DFT results

Compound, System, Method, Remark, log10 of the forward rate coefficient in s⁻¹ at 200 °C, log10 of the forward rate coefficient in s⁻¹ at 300 °C, log10 of the forward rate coefficient in s⁻¹ at 400 °C, "log10 of the site-normalized backward rate constant in s⁻¹ at unit coverages, 300 °C"
reaction Ni(CH2CHCH)* → Ni* + CH2CHCH* on Al/Ni-terminated NiAl(110) precovered with 6.4 Al(CH3) per nm², 0.94 nm² cell, harmonic transition-state theory on RPBE//rev-vdW-DF2, "the layer rearranges into a higher form than its reference, and a lower one may exist; an adsorbed state may be short-lived; the barrier may be far too high, as the path may not begin at the reactant's lowest pose; the saddle has no imaginary mode on a rigid slab; the barrier may be too low, as DFT didn't follow the whole path", 1.5, 3.5, 4.9, 3.8
reaction RhCl(PF₃)(a) → Rh(PF₃)(a) + Cl(a) on RhSi(011) in the MnP structure with Si termination (axes b < a < c), -, harmonic transition-state theory on r²SCAN+rVV10//rev-vdW-DF2, the same calculation in rev-vdW-DF2 missed its lab check on barriers, 8.2, 9.0, 9.6, 7.8